DFT-r2SCAN gives holmium dititanate pyrochlore a density of 7.03 g/cm³ and an energy above competing phases of 14 meV/atom. Experiment gives it a density of 6940 kg/m³.
DFT-r2SCAN gives MgZnTeSe in R3m a density of 4.45 g/cm³, an energy above competing phases of 27 meV/atom and a cohesive energy of 2.99 eV/atom.